Calculated properties

Crystal	Method	Interface energy [J/m²]
β-Ga2O3 (100) with a V4As3 overlayer	DFT-r2SCAN	1.68